L12 Al3Sc(111) / about 5 Å of melt-quenched TiN / L12 Al3Sc(111) junction, lowest-E of 3 small samples, bottom → top, close-packed rows ∥, leads aligned; LAK + Landauer transport (remark: the same calculation in r2SCAN missed its lab check on sharp joins of pure metals; a learned potential made the glass; the film has reacted with the leads); RA product: 4.87 fΩ m²; mean electron reflection probability: 72.4 %; Landauer conductance per unit area: 0.1488 ×10¹⁵ S/m²
substitutional N on the O site in amorphous In-Zn-O (In:Zn = 2:1), charge -1, as a nitride ion, with N bonded to In at 2.08 Å, In at 2.11 Å, In at 2.16 Å, In at 2.24 Å; r2SCAN (remark: a learned potential made the glass); highest local vibrational mode frequency of the defect (harmonic, frozen host): 682 1/cm; Bader charge of that N: -1.52 e
vapor-phase oxidative addition (OA) step RhCl(PF₃)₂ + N₂H₄ → Rh(NH₂)₂Cl(PF₃)₂; r2SCAN-D4//ωB97X-D3(BJ) (remark: the same calculation in ωB97M-V missed its lab check on activation energies; a structure keeps a stray imaginary mode); enthalpy of activation at 298 K (triplet pathway, from separated reactants): 99.7 kJ mol⁻¹
Ni(CH2CHCH2)Cp adsorbed on Si-terminated NiSi2(111); optB88-vdW//rev-vdW-DF2 (remark: the same calculation in rev-vdW-DF2 missed its lab check on binding energies); G_ads (harmonic), 10 Pa, 200 °C: -0.42 eV; G_ads (harmonic), 10 Pa, 300 °C: -0.14 eV; G_ads (harmonic), 10 Pa, 400 °C: 0.15 eV